Simulation summary

Task: estimate the HSE06-D3(BJ)//r2SCAN+rVV10 result for an inhibitor layer of chlorotrimethylsilane (bound by SiMe3Cl + H* → SiC3H9* + HCl) on a-Si3N4 with 4.3 NH2/nm² and 4.3 NH/nm² (surface cell area 1.16 nm²) (remark: r2SCAN+rVV10 missed its lab check on layers' densities and losses; one patch of a glass that a learned potential made; the full layer is unfavourable at 200 °C and 100 Pa; the slab has a lower form; this layer may not form).
Answer: full-layer coverage, until sites run out or further molecules gain over 0.5 eV less than the first 2.6 molecules per nm²

Task: estimate the PBEsol ΔSCF on r2SCAN+rVV10 geometries result for a Cl atom (bonded to Al) of intact adsorbed AlCl3 on bare, unpassivated (100) MgO (at a coverage of 0.71/nm²) (remark: not checked against measurements).
Answer: ΔBE(Cl 2p3/2) vs. Cl bonded to Al in AlCl3(g) -2.66 eV